Compound; Space group; Method; Remark; Result
Sr2Mn3Bi2O2 (strontium manganese bismuth oxide); I4/mmm; r²SCAN; -; "free-carrier plasma frequency 1.01 eV; rms Fermi velocity ⟨v_F²⟩^(1/2) 2.00 ×10⁵ m/s; ρλ 126 ×10⁻¹⁶ Ω m²; ω_p,min 0.18 eV; maximum plasma energy ħω_p 1.24 eV; ρ_0λ along the best axis 86.1 ×10⁻¹⁶ Ω m²"
Na2SiN2; Pbcn; HSE; -; calculated E_g 3.55 eV
Tl2BaS2; R-3m; r²SCAN; -; r2SCAN E_g w/o SOC 1.97 eV
Rb2KCrH6 (rubidium potassium chromium hydride); Fm-3m; r²SCAN; -; calculated min. direct gap 3.39 eV
Mg-Rh-In compound MgRh3In2; P-3m1; r²SCAN; -; "4d-projected electron count per Rh site in the occupied bands 8.6; E_F-referenced center of mass of the occupied Rh 4d partial DOS -2.15 eV; 5s-projected electron count per In site in the occupied bands 1.1; E_F-referenced center of mass of the occupied In 5s partial DOS -6.51 eV; 5p-projected electron count per In site in the occupied bands 2.2; E_F-referenced center of mass of the occupied In 5p partial DOS -3.55 eV"
Sr5N2S2; C2/m; r²SCAN+rVV10; -; "b-axis hole effective mass 1.5 m_0; hole effective mass at 5° from the a* axis 2.7 m_0; hole band mass in a direction inclined at 5° to [001] 8.9 m_0"
MgVF6; P-1; r²SCAN+U; -; "m_e* at 21° from the (010) plane normal 15 m_0; electron mass 3° off the [10−1] direction 22 m_0; electron mass 2° off the [111] direction 36 m_0"
CuMg2AlSe4 (copper magnesium aluminum selenide); I-42m; r²SCAN; -; "V_zz(Cu) 1.81 ×10²¹ V/m²; asymmetry parameter of the electric field gradient at Cu 0.00; magnitude of the Cu quadrupole coupling constant 9.62 MHz; position of the highest-frequency peak in the copper NQR spectrum 4.81 MHz; V_zz(Mg) -0.36 ×10²¹ V/m²; asymmetry parameter of the electric field gradient at Mg 0.00"
Ta-Ru compound Ta5Ru; P4/mmm; r²SCAN; -; cell volume per atom 17.2 A^3/atom
Ni-Rh-Pt compound Ni8Rh6Pt; P-1; r²SCAN; -; "Ni-projected spin moment magnitude from a calculation with spin-orbit coupling 0.98 Bohr magnetons; Rh-projected spin moment magnitude from a calculation with spin-orbit coupling 0.87 Bohr magnetons; Pt-projected spin moment magnitude from a calculation with spin-orbit coupling 0.38 Bohr magnetons; total spin moment (SOC included) 12.72 μB per formula unit"
Ti-Mo-Ni compound Ti2MoNi; Fm-3m; r²SCAN; -; "N_3d(E_F) of Ti in states/(eV·Ti atom) 0.41; N_4d(E_F) of Mo in states/(eV·Mo atom) 0.23; N_3d(E_F) of Ni in states/(eV·Ni atom) 0.56"
Fe-Ru-Al compound FeRu2Al3; P4/mmm; r²SCAN; -; "mean Bader charge on iron atoms -0.85 e; mean Bader charge on ruthenium atoms -2.40 e; mean Bader charge on aluminum atoms 1.89 e"
Cs2PoBr2Cl4; I4/mmm; HSE; -; calculated E_g 3.50 eV
Sr-Cu-In compound Sr2CuIn7; P-4m2; r²SCAN; -; bulk resistivity times mean free path along the axis where the product is largest 83.1 ×10⁻¹⁶ Ω m²
V2FePtN (vanadium iron platinum nitride); P4/mmm; r²SCAN; -; "V-projected spin moment magnitude from a calculation with spin-orbit coupling 0.66 Bohr magnetons; Fe-projected spin moment magnitude from a calculation with spin-orbit coupling 2.64 Bohr magnetons; total spin moment (SOC included) 1.00 μB per formula unit"
Ba-Mg-Au-Zn compound Ba2MgAu3Zn4; P-4m2; r²SCAN; -; bulk resistivity times mean free path along the axis where the product is largest 28.3 ×10⁻¹⁶ Ω m²
Sr2IrO5; Pnma; r²SCAN; -; "b-axis hole effective mass 1.3 m_0; hole effective mass along the a axis 6.8 m_0; hole effective mass along the c axis 28 m_0"
Sr-Au-Zn compound Sr6AuZn2; C2/m; r²SCAN; -; electronic density of states at the Fermi level N(E_F) 0.78 per eV per atom
Rb3La2PuTe6; C2/m; r²SCAN+rVV10; -; "effective density of states for holes at T = 300 K 6.1e+19 cm⁻³; spacing between the uppermost valence band and the next one of like spin 0.00 eV; absolute energy difference between the majority- and minority-spin VBMs 0.43 eV"
YScRu4; F-43m; r²SCAN; -; "imaginary dielectric function ε_2 (interband only) at 0.5 eV 78; imaginary dielectric function ε_2 (interband only) at 0.75 eV 68; imaginary dielectric function ε_2 (interband only) at 1 eV 54; imaginary dielectric function ε_2 (interband only) at 1.25 eV 52; imaginary dielectric function ε_2 (interband only) at 1.5 eV 55; imaginary dielectric function ε_2 (interband only) at 2 eV 47"
Ta2Ge (tantalum germanide); I4/mcm; r²SCAN; -; electronic density of states at the Fermi level N(E_F) 0.59 per eV per atom
Ca2Ni4InGe3 (calcium nickel indium germanide); P-4m2; r²SCAN; -; "spectral width of the hyperbolic regime 0.00 eV; ⟨ε_2^inter⟩ (800–2500 nm) 35"
Ba-Pd-Ag compound BaPd6Ag6; Immm; r²SCAN; -; cell volume per atom 18.2 A^3/atom
V4GeC2Sb; P-6m2; r²SCAN; -; "2p-projected electron count per C site in the occupied bands 3.3; E_F-referenced center of mass of the occupied C 2p partial DOS -4.52 eV; 5s-projected electron count per Sb site in the occupied bands 1.6; E_F-referenced center of mass of the occupied Sb 5s partial DOS -10.27 eV; 5p-projected electron count per Sb site in the occupied bands 3.4"
RbAgHfTe3 (rubidium silver hafnium telluride); P2_1/m; r²SCAN+rVV10; -; "rate of change of the band gap with pressure -84.8 meV/GPa; calculated V(dE_g/dV) 2.16 eV; calculated logarithmic volume derivative of the minimum direct bandgap 1.92 eV; bulk modulus (K) 25.4 GPa"
CoPd6Au; P4/mmm; r²SCAN; -; "V_zz(Co) -3.21 ×10²¹ V/m²; asymmetry parameter of the electric field gradient at Co 0.00; magnitude of the Co quadrupole coupling constant 32.6 MHz; position of the highest-frequency peak in the cobalt NQR spectrum 6.99 MHz"
Co2Ga2Sn; P-3m1; r²SCAN; -; "imaginary dielectric function ε_2 (interband only) at 0.5 eV 63; imaginary dielectric function ε_2 (interband only) at 0.75 eV 33; imaginary dielectric function ε_2 (interband only) at 1 eV 22; imaginary dielectric function ε_2 (interband only) at 1.25 eV 21; imaginary dielectric function ε_2 (interband only) at 1.5 eV 16; imaginary dielectric function ε_2 (interband only) at 2 eV 14"
Mn-Pd-Pt compound Mn3Pd12Pt; P4/mmm; r²SCAN; -; net spin moment 1.02 μ_B/atom
Ba8Rh3Ag; R-3m; r²SCAN+rVV10; metallic, and in good metals electrons carry most of the heat; "ratio of bulk modulus to shear modulus 2.06; speed of sound (longitudinal) 2.05 km/s; shear sound velocity 1.11 km/s; Debye velocity 1.24 km/s; Debye temperature 106 K; minimum phonon thermal conductivity 0.19 W/(m·K)"
La2Zn3AlGe4; P-4m2; r²SCAN; -; electronic density of states at the Fermi level N(E_F) 0.30 per eV per atom
Ta-Ni-In compound TaNi6In; P4/mmm; r²SCAN; -; electronic density of states at the Fermi level N(E_F) 0.13 per eV per atom
Ca-Mg-Cu compound CaMg2Cu9; R-3m; r²SCAN; -; "average Bader volume of Ca 12.8 Å^3; average Bader volume of Mg 6.4 Å^3; average Bader volume of Cu 16.3 Å^3"